| Compound | Space group | Case | Method | Remark | Result |
|---|---|---|---|---|---|
| BCaH₃NiO₁₀P₂(111̄) surface | C2/c, #15 | O termination above H (out of HO) and BO₂, from the bulk band edges | r2SCAN+U | - | electron affinity (EA) 2.16 eV |
| Cd₃S₄Zn | P4̄3m, #215 | substitutional N on the S site | r2SCAN with HSE06 band edges | - | no. of unpaired e⁻ (charge +3) 2; no. of unpaired e⁻ (charge +2) 1; no. of unpaired e⁻ (charge +1) 0.00; no. of unpaired e⁻ (charge 0) 1; no. of unpaired e⁻ (charge -1) 0.00 |
| monoclinic zirconium dioxide | P2₁/c, #14 | substitutional Ba on the Zr site | DFT-HSE06 | - | defect magnetic moment μ in the q = -2 state 0 Bohr magnetons |
| HfNb3O6 | R-3 | Nb vacancy | r2SCAN with HSE06 band edges | further charges may be stable | (2-/3-) triple acceptor level above the valence band 1.80 eV; (2-/3-) triple acceptor level below the conduction band 0.20 eV |